compound & system & method & remark & net Mo atom uptake per ALD cycle at 100 °C [atoms/nm²] & net Si atom uptake per ALD cycle at 100 °C [atoms/nm²] \\
\hline
thermal ALD of MoSi2 on Si-terminated hexagonal MoSi2(10-11) from MoH2Cp2, then Si2H6 & doses: 10 Pa for 2 s then 100 Pa for 10 s, with 5 s purges & a mean-field microkinetic model on rev-vdW-DF2 (worse than guessing on published processes) & this model missed its lab check; growth from the precursor alone may be false; the model has no sink for the precursor's carbon, so any that stays limits growth; saturation is unsure, as dense layers rebuild the surface; no growth of MoSi2; that may be false, as this functional puts deposition too far uphill; not yet steady & 0.00 & 0.00 \\